Crystal; Space group; System; Functional; Remark; Result; expt.
LaInO; P4/nmm; -; DFT-r2SCAN; -; average DOS within approximately ±0.4 eV of the Fermi level 0.407 states/eV per atom; -
TaIrSi; Pnma, No. 62; (1 1 0) face, 6.5 Å film; DFT (LDA); -; work function Φ 4.43 eV; -
La3CuO6; Cmc21, No. 36; v(O)^{×} (site 4 of 4), 40-atom cell, from the pure elements; DFT-PBEsol; -; E_form 1.79 eV; -
RbNa2TaSe4; I-42m, No. 121; Br(Se), 1 in 16; DFT-HSE06; doubtful; net magnetic moment of the simulation cell (spin only) 1 μ_B; -
Ba2MgRuO6; Fm-3m; -; DFT-HSE06; not the ground state; max. atomic spin moment ms 1.276 μ_B; -
fluorite CaF2; -; (3 1 1) face, 11.4 Å film; DFT-HSE06; -; calculated band-gap energy 7.55 eV; bulk CaF2 (Fm-3m): band gap = 12.0 eV (298 K)
α-Ga2O3; -; -; OFR2; doubtful: it includes the strain energy of another functional's geometry; formation energy per atom -1.94 eV atom⁻¹; Ga2O3 (monoclinic, C2/m): formation enthalpy = -1089.1 kJ/mol (298 K)
BaRhIrSn2; I-4m2; (100) surface, 4.4 Å film; r2SCAN+SOC; -; E_surf 0.96 J m-2; -
CuAlSeTe; Cc, No. 9; -; BLYP; -; electron effective mass 0.12 m₀; -
PdNi3N; Cm, No. 8; -; DFT-r2SCAN; doubtful: the average over energy may be far from the value at the Fermi level itself, and can even change the other way; average DOS within approximately ±0.4 eV of the Fermi level 0.916 states/eV per atom; -
Cm3CdO4; Pm-3m, No. 221; -; HSEsol; "not the ground state; doubtful"; calculated band-gap energy 0.00 eV; -
AgCoCl3; -; free-standing 2D crystal; DFT-r2SCAN; -; max. atomic spin moment ms 2.551 μ_B; -